Calculated properties

Crystal; Space group; Method; Remark; Result
RbNaHF; P4/nmm; the Bethe-Salpeter equation (on r2SCAN's bands); -; "BSE binding energy of the lowest singlet exciton 1.415 eV; energy separation from S1 to the first bright excitonic state 0.000 meV; first bright exciton's total oscillator strength 5.78 per nm³; first bright exciton's oscillator strength in its most strongly absorbed polarisation 8.7 per nm³; singlet–triplet exchange splitting of the lowest exciton 516.6 meV"
CsIO2; Amm2, #38; r2SCAN+rVV10; -; volume 24 Å3/atom
BaBeGeO4; P3; DFT-r2SCAN; -; volume 15 Å3/atom
Sn3Mo4Te8Cl6; P312, #149; r2SCAN+rVV10 with independent particles and HSE06's gap, where absorption reaches 1 per μm; by direct transitions alone, 0.20 eV above the indirect gap; threshold energy hν for an absorption coefficient of 1 per micron 1.46 eV